Relaxed structures from a DFT study of interstitial Fe in Ga3AlAs4 (P-43m)

They can include metastable forms and reference structures, such as a clean host or a free molecule. Learned potentials proposed many of the starting structures, and made any amorphous part.

A periodic cell (Al12As48FeGa36, charge +1, atomic moments summing to 2.9 μB), relaxed in r2SCAN with forces of up to 0.17 eV/Å left:
97
Lattice="5.6712 11.3425 5.6712 5.6712 5.6712 -11.3425 -5.6712 11.3425 -5.6712" pbc="T T T"
Ga 0.009 14.173 -14.183
As 1.428 15.598 -12.772
Ga 2.861 14.193 -11.357
Al 0.027 17.012 -11.35
Ga 2.844 19.859 -11.34
As 4.325 9.862 -9.989
As 1.437 12.753 -9.953
As -1.419 15.611 -9.947
As 4.262 15.61 -9.941
As 1.422 18.44 -9.934
As 4.264 21.274 -9.93
Ga 2.893 11.211 -8.638
Ga 2.851 5.668 -8.511
Ga 5.706 8.48 -8.489
Ga 8.502 11.355 -8.503
Ga -0.032 14.204 -8.531
Ga 5.658 14.187 -8.52
Ga 2.862 17.031 -8.53
Ga 0.01 19.843 -8.502
Ga 5.68 19.851 -8.514
Ga 2.842 22.681 -8.515
As 4.266 7.083 -7.085
As 1.435 9.92 -7.095
As 7.088 9.939 -7.088
As -1.419 12.75 -7.084
Fe 1.633 12.794 -7.121
As 4.215 12.762 -7.099
As 1.437 15.631 -7.092
As 7.091 15.591 -7.1
As 4.265 18.437 -7.092
As 1.423 21.27 -7.097
As 7.096 21.273 -7.096
As 4.263 24.1 -7.096
Al 0.01 5.664 -5.668
Ga -2.831 8.505 -5.67
Ga 2.86 8.495 -5.655
Al 5.656 11.337 -5.67
Ga -2.832 14.188 -5.658
Ga 8.512 14.175 -5.675
Al -0.007 17.014 -5.658
Al 5.701 17.029 -5.692
Ga 2.833 19.842 -5.681
Ga 8.505 19.82 -5.705
Al 5.665 22.668 -5.681
Ga 2.841 25.508 -5.682
Al -0.013 11.318 -5.646
Ga 2.88 14.307 -5.548
As 1.426 7.085 -4.257
As 4.263 9.923 -4.25
As -4.245 12.751 -4.266
As 7.087 12.756 -4.27
As -1.425 15.611 -4.251
As 9.93 15.594 -4.259
As 1.417 18.433 -4.26
As 7.1 18.435 -4.256
As 4.252 21.264 -4.266
As -1.414 9.912 -4.241
As 1.427 12.765 -4.246
As 4.321 15.654 -4.197
Ga 5.661 19.845 -2.852
Ga 2.832 22.666 -2.851
Ga -2.829 5.674 -2.84
Ga 2.849 5.676 -2.829
Ga 0.019 8.501 -2.829
Ga -2.824 11.346 -2.837
Ga 2.859 11.327 -2.826
Ga -0.014 14.196 -2.834
Ga 5.705 14.154 -2.812
Ga 2.829 17.039 -2.812
Ga 0.003 19.846 -2.834
As 1.431 4.248 -1.433
As -1.406 7.088 -1.421
As 4.264 7.091 -1.412
As 1.424 9.931 -1.416
As -1.414 12.768 -1.42
As 4.264 12.757 -1.411
As 1.422 15.598 -1.42
As 7.103 15.604 -1.417
As -1.411 18.431 -1.418
As 4.27 18.439 -1.406
As 1.424 21.267 -1.42
Al 0.033 5.683 -0.025
Ga 2.845 8.51 0.004
Al 5.68 11.331 0
Al 0.011 11.353 -0.009
Ga 2.844 14.178 0
Al 0.007 17.014 -0.003
Al 0.004 22.675 -0.004
As 1.414 7.098 1.413
As 4.261 9.926 1.416
As 1.421 12.765 1.408
As 7.093 12.76 1.408
As 4.258 15.6 1.414
As 1.422 18.432 1.411
Ga 2.836 11.338 2.823
Ga 5.676 14.172 2.826
As 4.266 12.746 4.24

A periodic cell (Al6As24FeGa18, charge +1, atomic moments summing to 2.9 μB), relaxed in r2SCAN with forces of up to 0.10 eV/Å left:
49
Lattice="-5.6712 -5.6712 5.6712 -5.6712 5.6712 5.6712 -5.6712 0 -11.3425" pbc="T T T"
As -9.899 -1.43 -7.089
As -7.062 1.368 -7.1
As -9.914 4.243 -7.088
Al -11.302 0.013 -5.692
Al -5.641 -0.011 -5.655
Ga -8.395 2.882 -5.748
Ga -8.49 -2.82 -5.649
As -9.88 -4.28 -4.261
As -9.869 1.5 -4.333
As -7.063 -1.422 -4.238
Fe -11.197 -0.051 -2.87
Ga -8.496 0.009 -2.85
Ga -11.3 2.891 -2.859
Ga -11.312 -2.916 -2.834
Ga -2.804 -0.028 -2.843
As -4.222 -1.425 -1.416
As -12.721 1.395 -1.426
As -7.068 1.404 -1.425
As -9.895 4.245 -1.395
As -9.9 -1.486 -1.346
Al -16.99 -0.006 0.002
Al -5.639 -0.005 -0.012
Ga -8.465 2.823 -0.002
Ga -8.388 -2.903 0.051
Al -11.303 -0.015 0.069
As -9.892 -4.268 1.424
As -12.74 -1.423 1.444
As -7.041 -1.411 1.426
As -9.882 1.426 1.424
As -4.225 1.413 1.409
As -7.054 4.238 1.414
Ga -11.312 -2.854 2.833
Ga -5.638 -2.843 2.834
Ga -8.479 -0.01 2.831
Ga -2.828 -0.02 2.82
Ga -11.304 2.834 2.84
Ga -5.645 2.817 2.828
Ga -14.161 -0.015 2.859
As -7.043 -4.278 4.23
As -9.901 -1.422 4.24
As -12.707 1.393 4.24
As -7.067 1.408 4.247
Ga -8.504 -2.889 5.599
Al -11.309 -0.023 5.672
Ga -8.476 2.824 5.659
As -7.084 -1.457 7.084
As -9.906 1.42 7.071
As -7.077 4.254 7.074
Ga -8.542 -0.022 8.485

A periodic cell (Al6As24FeGa18, charge +3, net moment 5 μB), relaxed in HSE06:
49
Lattice="-5.6712 -5.6712 5.6712 -5.6712 5.6712 5.6712 -5.6712 0 -11.3425" pbc="T T T"
As -7.077 1.379 -7.104
Ga -8.504 -2.718 -5.674
Al -5.668 0.005 -5.653
Ga -8.503 2.732 -5.674
As -9.936 -4.249 -4.244
As -7.06 -1.414 -4.236
As -9.931 1.379 -4.242
Ga -11.256 2.923 -2.922
Ga -11.421 -2.75 -2.757
Ga -8.475 0.001 -2.835
Ga -2.85 -0.012 -2.828
Ga -5.562 2.75 -2.75
As -7.06 -4.237 -1.407
As -9.875 -1.433 -1.428
As -4.262 -1.412 -1.418
As -12.744 1.423 -1.428
As -7.092 1.418 -1.413
As -9.93 4.241 -1.378
Ga -8.478 -2.839 0.017
Fe -14.173 0.015 -0.005
Al -11.223 0.002 -0.001
Al -5.669 -0.005 -0.002
Al -0.113 0.001 -0.001
Ga -8.485 2.825 0.012
As -9.906 -4.26 1.397
As -12.746 -1.42 1.416
As -7.075 -1.413 1.414
As -1.462 -1.434 1.425
As -9.901 1.428 1.434
As -4.244 1.417 1.408
As -7.096 4.281 1.411
Ga -5.773 2.749 2.743
Ga -5.686 -2.839 2.825
Ga -8.486 -0.011 2.823
Ga -2.863 0.001 2.831
Ga -11.321 2.832 2.84
Ga -14.166 0 2.948
As -7.105 -4.244 4.231
As -4.279 -1.413 4.234
As -9.91 -1.389 4.257
As -7.1 1.413 4.271
As -4.263 4.251 4.254
Ga -8.53 2.832 5.648
Ga -8.522 -2.847 5.651
Al -11.341 -0.008 5.669
Al -5.672 0.005 5.652
As -7.082 -1.431 7.046
As -9.948 1.433 7.072
Ga -8.514 0 8.389

A periodic cell (Al6As24FeGa18, charge +2, net moment 4 μB), relaxed in HSE06:
49
Lattice="-5.6712 -5.6712 5.6712 -5.6712 5.6712 5.6712 -5.6712 0 -11.3425" pbc="T T T"
As -7.121 1.399 -7.071
Ga -8.509 -2.831 -5.772
Al -5.614 0.044 -5.716
Ga -8.529 2.842 -5.674
As -9.957 -4.273 -4.284
As -7.059 -1.391 -4.28
As -9.947 1.426 -4.271
As -4.259 1.406 -4.229
Ga -11.349 2.841 -2.851
Ga -11.458 -2.837 -2.836
Fe -8.514 -2.846 -2.837
Ga -2.815 -0.003 -2.83
Ga -8.507 0.098 -2.841
As -9.952 -1.391 -1.394
As -4.229 -1.402 -1.401
As -12.752 1.404 -1.445
As -7.065 1.423 -1.404
As -9.932 4.228 -1.409
Al -11.394 0.047 0.049
Al -5.658 0.001 0.004
Ga -8.483 2.839 0
Ga -8.495 -2.839 0.095
As -12.749 -1.444 1.408
As -7.065 -1.401 1.427
As -1.426 -1.416 1.426
As -9.891 1.402 1.405
As -4.257 1.42 1.417
As -7.088 4.255 1.421
Ga -5.671 -2.844 2.834
Ga -14.177 -0.086 2.835
Ga -8.489 -0.004 2.849
Ga -2.853 -0.002 2.821
Ga -11.233 2.833 2.839
Ga -5.671 2.831 2.834
Ga -11.334 -2.831 2.851
As -9.913 -1.417 4.246
As -4.276 -1.4 4.242
As -7.091 -4.239 4.253
As -12.723 1.394 4.282
As -7.083 1.421 4.251
Al -5.735 5.619 5.617
Ga -8.52 -2.847 5.671
Al -11.275 -0.05 5.724
Al -5.683 0.002 5.665
Ga -8.492 2.827 5.667
As -7.111 -1.404 7.068
As -9.917 1.434 7.088
Ga -8.524 -0.002 8.497
As -9.923 -1.415 9.918

A periodic cell (Al6As24FeGa18, charge +1, net moment 3 μB), relaxed in HSE06:
49
Lattice="-5.6712 -5.6712 5.6712 -5.6712 5.6712 5.6712 -5.6712 0 -11.3425" pbc="T T T"
As -7.081 -1.41 -9.93
As -7.088 1.423 -7.098
Ga -8.551 -2.762 -5.746
Al -5.684 0.031 -5.661
Ga -8.512 2.84 -5.687
As -9.926 1.422 -4.263
As -9.905 -4.268 -4.243
As -7.096 -1.388 -4.25
Ga -11.358 2.824 -2.853
Ga -11.344 -2.833 -2.845
Ga -5.586 -2.746 -2.799
Ga -8.517 0.025 -2.829
Ga -2.812 0.015 -2.849
As -9.898 -1.442 -1.445
As -4.206 -1.376 -1.378
As -12.766 1.399 -1.425
As -7.079 1.421 -1.42
As -9.994 4.193 -1.348
Ga -8.492 -2.841 -0.012
Al -16.996 -0.01 -0.009
Al -11.295 -0.04 -0.048
Al -5.675 0.015 0.011
Ga -8.484 2.825 0.012
As -9.915 -4.248 1.411
As -12.763 -1.408 1.422
As -7.083 -1.422 1.405
As -9.915 1.403 1.42
As -4.249 1.421 1.415
As -7.078 4.261 1.407
Fe -12.789 1.433 1.46
Ga -5.679 -2.854 2.816
Ga -11.325 -2.832 2.838
Ga -8.502 -0.029 2.845
Ga -2.829 0.008 2.822
Ga -5.674 2.83 2.825
Ga -14.279 -0.128 2.92
As -4.298 -1.382 4.219
As -12.766 1.401 4.213
As -7.092 1.417 4.241
As -4.26 4.242 4.247
As -7.072 -4.258 4.26
As -9.918 -1.429 4.258
Al -11.334 -0.008 5.647
Ga -8.498 -2.846 5.669
Al -5.691 0.016 5.677
Ga -8.489 2.818 5.683
As -7.087 -1.422 7.082
As -9.927 1.406 7.078
Ga -8.527 -0.028 8.498

A periodic cell (Al6As24FeGa18, net moment 2 μB), relaxed in HSE06:
49
Lattice="-5.6712 -5.6712 5.6712 -5.6712 5.6712 5.6712 -5.6712 0 -11.3425" pbc="T T T"
Ga -8.497 0.002 -8.512
As -7.089 1.422 -7.092
Ga -8.534 -2.814 -5.695
Al -5.666 0.013 -5.679
Ga -8.516 2.837 -5.677
As -9.958 -4.258 -4.254
As -7.083 -1.386 -4.261
As -9.931 1.419 -4.256
Ga -11.352 -2.825 -2.836
Ga -5.647 -2.811 -2.811
Ga -8.506 0.01 -2.839
Ga -2.829 0.003 -2.849
Ga -11.343 2.839 -2.839
As -7.085 -4.26 -1.39
As -9.912 -1.423 -1.435
As -4.237 -1.414 -1.412
As -12.75 1.404 -1.425
As -7.082 1.418 -1.416
As -9.928 4.251 -1.413
Ga -8.508 -2.829 0
Al -11.316 -0.022 -0.026
Al -5.673 -0.002 -0.001
Ga -8.497 2.84 -0.005
As -9.922 -4.25 1.415
As -12.748 -1.424 1.403
As -7.087 -1.415 1.417
Fe -12.761 1.427 1.423
As -9.915 1.407 1.4
As -4.252 1.411 1.414
As -7.082 4.25 1.418
Ga -11.335 -2.832 2.839
Ga -5.677 -2.843 2.826
Ga -8.515 -0.01 2.838
Ga -5.675 2.823 2.831
Ga -14.202 -0.021 2.855
As -7.085 -4.259 4.249
As -4.262 -1.411 4.242
As -4.263 4.244 4.248
As -9.919 -1.425 4.26
As -7.091 1.409 4.252
Ga -8.5 -2.845 5.67
Al -11.332 -0.013 5.671
Al -5.676 -0.001 5.676
Ga -8.5 2.82 5.677
Al -5.673 5.659 5.662
As -7.095 -1.416 7.085
As -9.925 1.412 7.09
As -7.091 4.25 7.084
Ga -8.517 -0.011 8.513

A periodic cell (Al6As24FeGa18, charge +4, net moment 2 μB), relaxed in HSE06:
49
Lattice="-5.6712 -5.6712 5.6712 -5.6712 5.6712 5.6712 -5.6712 0 -11.3425" pbc="T T T"
As -7.103 -1.407 -9.906
As -7.059 1.415 -7.093
Ga -8.467 -2.715 -5.679
Al -11.322 0.031 -5.683
Al -5.636 0.033 -5.656
Ga -8.474 2.777 -5.667
As -12.736 -1.398 -4.276
As -9.938 -4.204 -4.226
As -7.039 -1.381 -4.233
As -9.899 1.409 -4.237
Ga -11.222 2.942 -2.912
Ga -11.386 -2.741 -2.772
Ga -8.45 0.02 -2.822
Ga -2.818 0.004 -2.835
As -7.033 -4.201 -1.405
As -9.864 -1.405 -1.421
As -4.235 -1.375 -1.419
As -12.705 1.462 -1.429
As -7.062 1.453 -1.414
As -9.896 4.28 -1.384
Ga -8.457 -2.814 0.01
Fe -14.152 0.018 0.011
Al -11.205 0.023 0.01
Al -5.643 0.017 -0.001
Al -0.07 0.022 -0.015
Ga -8.463 2.852 -0.001
As -9.87 -4.23 1.402
As -7.052 -1.379 1.411
As -4.225 1.449 1.408
As -9.868 1.467 1.435
As -7.071 4.309 1.409
As -12.692 -1.414 1.45
Ga -5.748 2.778 2.742
Ga -5.666 -2.814 2.825
Ga -8.466 0.006 2.82
Ga -2.831 0.034 2.828
Ga -11.289 2.853 2.842
Ga -11.198 -2.898 2.922
Ga -14.123 0.026 2.923
As -7.089 -4.21 4.235
As -4.252 -1.382 4.242
As -4.272 4.252 4.233
As -9.88 -1.36 4.259
As -7.08 1.442 4.271
Ga -8.499 2.864 5.643
Ga -8.489 -2.813 5.664
Al -11.312 0.014 5.665
As -9.923 1.472 7.078
Ga -8.49 0.031 8.405

A periodic cell (Al6As24FeGa18, charge -2), relaxed in HSE06:
49
Lattice="-5.6712 -5.6712 5.6712 -5.6712 5.6712 5.6712 -5.6712 0 -11.3425" pbc="T T T"
Ga -8.474 -0.021 -8.527
As -9.906 -1.405 -7.088
As -7.039 1.395 -7.141
Ga -8.467 -2.881 -5.754
Al -11.326 -0.003 -5.669
Al -5.667 -0.035 -5.685
Ga -8.47 2.755 -5.708
As -10.012 -4.258 -4.301
As -7.083 -1.345 -4.251
As -9.892 1.385 -4.262
Fe -7.858 -3.575 -3.508
Ga -2.82 -0.011 -2.87
Ga -11.304 2.828 -2.879
Ga -5.636 2.756 -2.868
Ga -11.256 -2.785 -2.807
Ga -8.559 -0.084 -2.774
As -12.729 1.397 -1.531
As -15.552 -1.447 -1.432
As -4.247 -1.394 -1.425
As -7.072 1.384 -1.434
As -9.912 4.245 -1.424
As -7.045 -4.241 -1.348
As -10.059 -1.296 -1.283
Ga -8.541 -2.785 -0.082
Al -5.663 -0.001 0.002
Ga -8.466 2.824 -0.029
Al -12.128 0.761 0.784
As -9.883 -4.28 1.364
As -12.727 -1.556 1.386
As -7.064 -1.444 1.397
As -9.822 1.414 1.415
As -4.229 1.409 1.406
As -7.048 4.244 1.397
Ga -5.639 -2.835 2.824
Ga -14.145 -0.102 2.788
Ga -8.461 -0.024 2.817
Ga -11.272 2.82 2.802
Ga -5.65 2.823 2.828
As -7.062 -4.278 4.22
As -9.904 -1.45 4.217
As -7.073 1.406 4.253
Ga -8.475 -2.856 5.643
Al -11.322 -0.022 5.619
Ga -8.516 2.829 5.648
As -7.074 4.232 7.044
As -7.063 -1.444 7.062
As -9.922 1.392 7.065
Ga -8.486 -0.022 8.46
Al -11.309 -0.028 11.307

A periodic cell (Al6As24FeGa18, charge -2, net moment 2 μB), relaxed in HSE06 with forces of up to 0.12 eV/Å left:
49
Lattice="-5.6712 -5.6712 5.6712 -5.6712 5.6712 5.6712 -5.6712 0 -11.3425" pbc="T T T"
As -9.904 -1.403 -7.093
As -7.051 1.393 -7.146
Ga -8.439 -2.897 -5.774
Al -11.328 0 -5.673
Al -5.637 -0.001 -5.712
Ga -8.49 2.72 -5.714
As -7.07 -1.294 -4.27
As -10.043 -4.251 -4.232
As -9.905 1.382 -4.246
Fe -7.841 -3.574 -3.526
Ga -2.809 -0.016 -2.861
Ga -5.632 2.72 -2.852
Ga -11.312 2.827 -2.877
Ga -11.297 -2.755 -2.79
Ga -8.564 -0.07 -2.766
As -12.733 1.372 -1.56
As -15.553 -1.437 -1.423
As -4.249 -1.389 -1.419
As -7.09 1.385 -1.417
As -9.897 4.231 -1.437
As -7.117 -4.25 -1.306
As -10.066 -1.283 -1.276
Ga -8.558 -2.756 -0.045
Al -5.664 0.006 0.009
Ga -8.472 2.826 -0.012
Al -12.081 0.689 0.72
As -12.681 -1.626 1.336
As -9.871 -4.281 1.378
As -7.063 -1.423 1.415
As -9.817 1.4 1.423
As -4.226 1.416 1.402
As -7.044 4.244 1.409
Ga -14.078 -0.173 2.731
Ga -5.642 -2.817 2.822
Ga -8.447 -0.017 2.839
Ga -2.808 -0.019 2.808
Ga -11.269 2.808 2.798
Ga -5.64 2.831 2.832
As -7.058 -4.268 4.219
As -9.913 -1.444 4.214
As -7.066 1.422 4.262
Ga -8.48 -2.845 5.636
Al -11.324 -0.022 5.635
Ga -8.512 2.846 5.648
As -7.082 -1.428 7.049
As -7.075 4.24 7.048
As -9.932 1.412 7.057
Ga -8.511 -0.024 8.433
Al -11.321 -0.019 11.313

A periodic cell (Al6As24FeGa18, charge -4), relaxed in HSE06 with forces of up to 0.12 eV/Å left:
49
Lattice="-5.6712 -5.6712 5.6712 -5.6712 5.6712 5.6712 -5.6712 0 -11.3425" pbc="T T T"
Ga -8.372 -0.014 -8.554
As -7.147 1.453 -6.994
Al -5.632 -0.015 -5.721
Ga -8.658 -2.685 -5.605
Ga -8.508 2.806 -5.426
As -12.582 4.231 -4.253
As -7.076 -1.359 -4.249
As -10.03 1.361 -4.151
As -10.233 -3.758 -4.074
Ga -5.678 -2.829 -2.839
Ga -8.539 -0.031 -2.797
Ga -2.616 -0.009 -2.845
Ga -5.481 2.575 -2.822
Ga -11.603 -2.49 -2.586
Ga -11.501 2.676 -2.59
As -4.186 -1.376 -1.503
As -9.929 4.305 -1.522
As -7.061 1.36 -1.378
As -9.968 -1.295 -1.245
As -13.208 1.263 -1.232
Ga -8.465 -2.864 -0.08
Ga -8.502 2.904 -0.083
Al -5.607 -0.033 -0.019
Fe -13.968 -0.603 0.127
Al -11.57 -0.086 0.184
Al -16.422 -0.059 0.251
As -4.129 1.365 1.33
As -9.985 1.465 1.334
As -9.749 -4.389 1.355
As -7.083 -1.414 1.379
As -6.967 4.186 1.361
As -12.579 -1.55 1.805
Ga -14.431 0.085 2.356
Ga -8.561 0.019 2.745
Ga -5.71 -2.835 2.837
Ga -5.531 2.748 2.792
As -12.878 1.362 4.063
As -9.874 -1.474 4.225
As -4.287 -1.307 4.17
As -7.098 1.424 4.178
As -6.857 -4.376 4.363
Al -11.411 0.007 5.489
Ga -8.375 -2.866 5.588
Al -5.696 0.032 5.646
Ga -8.414 2.939 5.609
As -10.051 1.578 6.845
As -7.199 -1.273 7.069
Ga -8.742 0.151 8.282
As -9.884 -1.352 9.759

A periodic cell (Al6As24FeGa18, charge -4), relaxed in HSE06 with forces of up to 0.16 eV/Å left:
49
Lattice="-5.6712 -5.6712 5.6712 -5.6712 5.6712 5.6712 -5.6712 0 -11.3425" pbc="T T T"
Ga -8.423 -0.007 -8.533
As -7.098 1.424 -7.036
Al -5.635 -0.015 -5.693
Ga -8.582 -2.708 -5.626
Ga -8.509 2.804 -5.579
As -4.095 1.298 -4.29
As -12.653 4.285 -4.304
As -7.065 -1.364 -4.238
As -9.966 1.383 -4.2
As -10.17 -3.794 -4.136
Ga -8.519 -0.024 -2.79
Ga -2.677 -0.045 -2.815
Ga -5.489 2.627 -2.813
Ga -11.404 2.806 -2.793
Ga -11.523 -2.513 -2.619
As -4.235 -1.421 -1.469
As -9.935 4.295 -1.5
As -7.06 1.383 -1.385
As -12.93 1.458 -1.347
As -9.932 -1.307 -1.245
Ga -8.443 -2.878 -0.057
Ga -8.524 2.878 -0.066
Al -5.647 -0.053 -0.017
Fe -13.939 -0.545 0.07
Al -11.511 -0.011 0.127
Al -16.611 0.004 0.161
As -4.165 1.329 1.32
As -7.026 4.202 1.346
As -7.095 -1.423 1.417
As -9.963 1.449 1.366
As -12.583 -1.509 1.722
Ga -14.472 0.049 2.42
Ga -5.619 2.705 2.699
Ga -5.691 -2.831 2.848
Ga -8.562 0.009 2.791
Ga -11.371 2.801 2.84
As -12.864 1.329 4.112
As -4.373 4.234 4.112
As -4.278 -1.326 4.208
As -7.101 1.409 4.203
As -6.936 -4.33 4.337
As -9.88 -1.463 4.262
Ga -8.411 -2.856 5.638
Al -11.386 0.016 5.562
Ga -8.461 2.888 5.629
Al -5.699 0.026 5.672
As -9.983 1.5 6.987
As -7.195 -1.277 7.111
Ga -8.675 0.078 8.494

A periodic cell (Al6As24FeGa18, charge -3, net moment 1 μB), relaxed in HSE06 with forces of up to 0.13 eV/Å left:
49
Lattice="-5.6712 -5.6712 5.6712 -5.6712 5.6712 5.6712 -5.6712 0 -11.3425" pbc="T T T"
Ga -8.478 0.011 -8.526
As -9.893 -1.378 -7.075
As -7.064 1.426 -7.12
Al -5.619 0.094 -5.667
Ga -8.496 2.772 -5.662
Ga -8.427 -2.648 -5.552
Al -11.304 0.022 -5.645
As -10.066 -4.231 -4.234
As -7.006 -1.198 -4.181
As -9.943 1.431 -4.192
Ga -11.322 -2.744 -2.791
Ga -8.475 0.093 -2.764
Ga -11.354 2.873 -2.775
Ga -2.889 -0.033 -2.747
As -4.371 -1.527 -1.533
As -12.755 1.343 -1.473
As -15.551 -1.389 -1.385
As -9.878 -1.368 -1.375
As -9.907 4.259 -1.365
As -7.051 -4.21 -1.272
As -7.018 1.461 -1.344
Al -5.544 -0.026 -0.027
Al -0.018 -0.003 0.017
Ga -8.454 -2.773 0.071
Al -11.242 0.06 0.105
Ga -8.425 2.879 0.054
Fe -13.538 0.747 0.729
As -12.711 -1.513 1.36
As -4.232 1.453 1.425
As -9.869 -4.207 1.45
As -6.996 -1.371 1.462
As -9.757 1.451 1.475
As -7.044 4.307 1.476
Ga -12.072 2.117 2.092
Ga -11.302 -2.816 2.874
Ga -5.621 -2.83 2.861
Ga -14.131 0.036 2.944
Ga -8.401 0.035 2.892
Ga -5.639 2.86 2.869
As -7.069 -4.26 4.235
As -9.882 -1.376 4.281
As -7.044 1.474 4.325
Ga -8.563 2.931 5.626
Ga -8.473 -2.849 5.654
Al -11.307 0.032 5.723
As -7.067 -1.415 7.053
As -9.887 1.445 7.089
As -7.088 4.239 7.088
Ga -8.482 -0.011 8.453

A periodic cell (Al6As24FeGa18, charge -1, net moment 3 μB), relaxed in HSE06:
49
Lattice="-5.6712 -5.6712 5.6712 -5.6712 5.6712 5.6712 -5.6712 0 -11.3425" pbc="T T T"
As -7.084 1.419 -7.095
Ga -8.534 -2.825 -5.703
Al -5.668 0.007 -5.678
Ga -8.509 2.816 -5.668
As -9.957 -4.258 -4.261
As -7.081 -1.4 -4.262
As -4.248 1.413 -4.259
As -9.938 1.414 -4.249
Ga -11.346 -2.832 -2.843
Ga -5.641 -2.822 -2.806
Ga -8.502 0.008 -2.839
Ga -2.819 0.008 -2.842
Ga -11.356 2.824 -2.833
Ga -5.675 2.816 -2.839
As -9.912 -1.434 -1.433
As -4.239 -1.386 -1.405
As -12.754 1.393 -1.425
As -7.091 1.417 -1.406
As -9.932 4.232 -1.412
Ga -8.503 -2.844 -0.006
Al -11.32 -0.016 -0.021
Al -5.67 0.007 0.011
Ga -8.507 2.832 0.01
As -12.746 -1.434 1.402
As -7.084 -1.416 1.413
As -1.418 -1.415 1.41
Fe -12.765 1.423 1.428
As -9.918 1.4 1.407
As -4.249 1.421 1.412
As -7.079 4.259 1.417
Ga -5.669 -2.819 2.828
Ga -8.508 -0.017 2.84
Ga -2.827 0.008 2.821
Ga -5.671 2.839 2.832
Ga -14.204 -0.015 2.854
As -7.077 -4.249 4.246
As -4.262 -1.386 4.238
As -9.927 -1.43 4.25
As -12.753 1.406 4.28
As -7.094 1.417 4.25
As -4.258 4.241 4.26
Ga -8.501 -2.829 5.667
Al -11.324 -0.013 5.673
Al -5.684 0.008 5.668
Ga -8.502 2.847 5.669
Al -5.677 5.659 5.656
As -7.093 -1.409 7.083
As -9.923 1.422 7.085
Ga -8.525 -0.015 8.507

A periodic cell (Al6As24FeGa18, charge +4, net moment 4 μB), relaxed in HSE06:
49
Lattice="-5.6712 -5.6712 5.6712 -5.6712 5.6712 5.6712 -5.6712 0 -11.3425" pbc="T T T"
As -7.05 1.41 -7.104
Ga -8.477 -2.703 -5.673
Al -11.321 0.027 -5.687
Al -5.637 0.029 -5.654
Ga -8.477 2.747 -5.673
As -12.725 -1.397 -4.287
As -9.909 -4.217 -4.246
As -7.032 -1.379 -4.234
As -9.904 1.409 -4.239
Ga -11.231 2.945 -2.919
Ga -11.391 -2.729 -2.757
Ga -8.449 0.02 -2.829
Ga -2.823 0.007 -2.825
Ga -5.52 2.767 -2.734
As -7.033 -4.206 -1.405
As -15.579 -1.392 -1.415
As -9.852 -1.4 -1.424
As -4.236 -1.38 -1.414
As -12.718 1.455 -1.423
As -7.066 1.452 -1.411
As -9.904 4.274 -1.382
Ga -8.454 -2.815 0.012
Fe -14.149 0.04 -0.001
Al -11.198 0.026 0.006
Al -5.643 0.02 0
Al -0.087 0.024 -0.006
Ga -8.465 2.852 0.005
As -9.876 -4.224 1.4
As -12.721 -1.392 1.416
As -7.049 -1.381 1.415
As -1.433 -1.402 1.426
As -9.869 1.465 1.438
As -4.217 1.451 1.41
As -7.075 4.315 1.41
Ga -5.76 2.767 2.731
Ga -5.661 -2.82 2.823
Ga -8.459 0.009 2.824
Ga -2.835 0.021 2.829
Ga -11.292 2.85 2.845
Ga -14.133 0.019 2.947
As -7.084 -4.206 4.232
As -4.253 -1.377 4.235
As -9.879 -1.356 4.262
As -7.077 1.449 4.273
Ga -8.489 -2.82 5.664
Al -11.314 0.015 5.671
Ga -8.502 2.857 5.657
As -9.922 1.465 7.075
Ga -8.492 0.022 8.394

A periodic cell (Al6As24FeGa18, charge +3, net moment 5 μB), relaxed in DD-RSH-CAM:
49
Lattice="-5.6712 -5.6712 5.6712 -5.6712 5.6712 5.6712 -5.6712 0 -11.3425" pbc="T T T"
As -7.074 1.372 -7.103
Ga -8.504 -2.712 -5.674
Al -5.667 0.006 -5.651
Ga -8.504 2.725 -5.674
As -9.952 -4.242 -4.236
As -7.055 -1.412 -4.237
As -9.934 1.372 -4.244
Ga -11.251 2.929 -2.927
Ga -11.426 -2.744 -2.752
Ga -8.473 0.001 -2.834
Ga -2.852 -0.012 -2.827
Ga -5.557 2.745 -2.743
As -9.873 -1.43 -1.425
As -4.266 -1.408 -1.414
As -12.726 1.43 -1.437
As -7.089 1.414 -1.408
As -9.933 4.242 -1.371
Ga -8.476 -2.839 0.019
Fe -14.173 0.011 -0.005
Al -11.215 0.002 -0.001
Al -5.669 -0.004 -0.002
Al -0.122 0.002 -0.001
Ga -8.482 2.825 0.014
As -9.908 -4.262 1.395
As -12.728 -1.428 1.424
As -7.072 -1.409 1.41
As -1.464 -1.431 1.423
As -9.901 1.428 1.433
As -4.247 1.413 1.402
As -7.095 4.286 1.409
Ga -5.778 2.744 2.736
Ga -5.687 -2.838 2.824
Ga -8.485 -0.011 2.822
Ga -2.866 0.001 2.831
Ga -11.32 2.833 2.841
Ga -14.166 -0.001 2.956
As -7.105 -4.244 4.232
As -4.284 -1.41 4.235
As -4.281 4.243 4.245
As -9.912 -1.384 4.259
As -12.727 1.433 4.268
As -7.099 1.411 4.273
Ga -8.525 -2.847 5.65
Al -5.673 0.006 5.65
Ga -8.532 2.832 5.646
Al -11.341 -0.008 5.669
As -7.078 -1.43 7.039
As -9.952 1.432 7.068
Ga -8.514 -0.001 8.381
